Computed values

When CuGaSe₂(101) covered by CrO₂(110) is calculated with r²SCAN+rVV10 with HSE06 band edges (remark: this method failed a lab check: a barrier's change between two metals on one substrate), the electron barrier is 0.94 eV and the hole barrier is 0.43 eV.

We ran r²SCAN+rVV10 on Hf(101̄0) on top of ferroelectric orthorhombic ZrO₂(100) and found that its shortest distance across is 2.10 Å and its interface dipole is -0.29 eV.

When a-Zr₀.₇Ti₀.₃O₁.₄₅N₀.₃₆/Si is calculated with dielectric-dependent PBE0 (remark: a learned potential made the glass; this method failed its lab check), the calculated insulator gap is 3.906 eV.

We ran r2SCAN meta-GGA on the CuZn/β-Ga₂O₃(2̄01) contact and found that its interface energy is 1.12 J/m².

When PdGa on AlAs(110) is calculated with r2SCAN meta-GGA, the interface energy is 0.99 J/m².

When SrMg₂Sb₂(0001) on top of triclinic HfZrO₄(110) [baddeleyite (110)] is calculated with r²SCAN+rVV10, the work of separation is 1.19 J/m², the shortest distance across is 1.93 Å and the interface dipole is 0.96 eV.

We ran r²SCAN+rVV10 with HSE06 band edges on Pm-3m PdCu3(110) on I-42m Ag2BaGeS4(110) (remark: this method failed a lab check: a barrier's change between two metals on one substrate) and found that its electron barrier is 0.62 eV and its hole barrier is 1.00 eV.

When interstitial K at the interface between SiO₂ and Si(001), modelled as abrupt (1.69×10¹⁴ atoms/cm²) is calculated with r2SCAN meta-GGA (remark: a lone dopant may differ; an idealized interface; this method failed its lab check), the segregation energy (from the interior of Si) is -4.60 eV.

When a-Al₂O₃ with a crystalline MoVN₂ metal gate is calculated with r2SCAN meta-GGA (remark: a learned potential made the glass; this method failed its lab check), the effective work function is 3.831 eV.

When Al_Si at the Ti₃SiC₂(0001)/4H-SiC(0001) interface (3.05×10¹⁴ atoms/cm²) is calculated with r2SCAN meta-GGA (remark: the reference site may not be converged; a lone dopant may differ; an idealized interface; this method failed its lab check on Si and Ge), the segregation energy (from the interior of 4H-SiC) is -0.93 eV, the segregation energy (from the interior of Ti3SiC2) is 0.12 eV and the partition energy (inside Ti3SiC2 less inside 4H-SiC) is -1.05 eV.

When a-ZrO₂ with an Ag₃Y metal gate is calculated with r²SCAN with HSE06 band edges (remark: a learned potential made the glass; doubtful), the hole barrier is 4.286 eV.

We ran r²SCAN+rVV10 on P63/mmc Cr2AlC(0001) on Pnma SrV2O6(100) and found that its shortest distance across is 1.89 Å and its interface dipole is -1.87 eV.

When monolayer GaTe on Co(10-10) is calculated with r²SCAN+rVV10 with HSE06 band edges (remark: this method failed a lab check: a barrier's change between two contacts, against spectra), the electron barrier is 0.632 eV and the hole barrier is 1.49 eV.

When a-Zr₀.₇B₀.₃O₁.₃₅N₀.₃₄/4H-SiC is calculated with r2SCAN meta-GGA (remark: a learned potential made the glass), the insulator density is 4.566 g/cm³ and the insulator's optical permittivity is 4.498.

We ran r²SCAN+rVV10 with HSE06 band edges on a WSe₂(0001)/ZnCN₂(110) stack and found that its valence offset (film less substrate) is 2.32 eV and its conduction offset (film less substrate) is -1.19 eV.

When CoSi(100) on top of ScAl₃(100) is calculated with r²SCAN+rVV10, the work of separation is 2.94 J/m², the shortest distance across is 2.30 Å and the contact potential is 0.20 eV.